Computed values

According to PET-OMAD-S+D3(BJ) (machine-learned potential), Cu$_4$OS in P-43m (-1% uniaxial strain along [111]) has a strain energy of -0.206 meV atom⁻¹ and a σ$_{uniaxial}$ (tensile > 0) of 0.354 GPa. At the PET-OMat-S (machine-learned potential) level, ScTaC$_2$ (scandium tantalum carbide) in P6$_3$/mmc (+1% biaxial strain in the (11-20) plane, other dimensions held) shows a strain energy of 3.847 meV atom⁻¹ and a mean biaxial stress (tension positive) of 5.055 GPa. At the rigid-ion Morse (force field) level, wurtzite ZnO in P6$_3$mc (+1.5% uniaxial strain along [0001]) shows a strain energy of 0.830 meV atom⁻¹ and a σ$_{uniaxial}$ (tensile > 0) of 1.593 GPa. According to SevenNet-l3i5+D3(BJ) (machine-learned potential), ordered W$_{0.5}$Mo$_{0.5}$Se$_{1.5}$Te$_{0.5}$ in P3m1 (-1.5% uniaxial strain along [1-100]) has a strain energy of 1.369 meV atom⁻¹ and a σ$_{uniaxial}$ (tensile > 0) of -1.379 GPa. At the PET-OMAD-S (machine-learned potential) level, ordered Hf$_{0.25}$Zr$_{0.25}$Ti$_{0.5}$O$_2$ in Pm (+1.5% shear strain between [100] and [010]) shows a strain energy of 0.219 meV atom⁻¹ and a τ$_{shear}$ of 0.260 GPa. At the rigid-ion Morse (force field) level, thortveitite (Sc2Si2O7) in C2/m (+1% biaxial strain in the (001) plane) shows a strain energy of 1.636 meV atom⁻¹ and a mean biaxial stress (tension positive) of 2.216 GPa. At the DFT (r2SCAN) level, monoclinic Ag$_2$Te (+4.5% shear strain between [010] and [100]) shows a strain energy of 2.550 meV atom⁻¹ and a τ$_{shear}$ of 0.788 GPa. At the MACE-MPA-0 (machine-learned potential) level, fluorite CdF$_2$ in Fm-3m (-2.4% biaxial strain in the (001) plane) shows a strain energy of 8.128 meV atom⁻¹ and a mean biaxial stress (tension positive) of -3.973 GPa. At the SevenNet-0+D3(BJ) (machine-learned potential) level, ordered Hf$_{0.25}$Ti$_{0.75}$O$_2$ in P-4m2 (-0.5% biaxial strain in the (100) plane) shows a strain energy of 0.548 meV atom⁻¹ and a mean biaxial stress (tension positive) of -1.459 GPa. At the EAM (force field) level, intermetallic Fe$_3$Co$_3$Pd$_2$Ni$_4$ in Cm (+3.6% uniaxial strain along [100]) shows a strain energy of 6.405 meV atom⁻¹ and a σ$_{uniaxial}$ (tensile > 0) of 4.863 GPa. According to PET-OMAD-S (machine-learned potential), 4H-Ag in P63/mmc (+1.5% shear strain between [0001] and [11-20]) has a strain energy of 0.480 meV atom⁻¹ and a τ$_{shear}$ of 0.597 GPa. At the DFT (r2SCAN) level, ordered In$_{0.75}$Al$_{0.25}$P in Cm (-1.6% uniaxial strain along [001]) shows a strain energy of 1.998 meV atom⁻¹ and a σ$_{uniaxial}$ (tensile > 0) of -1.618 GPa.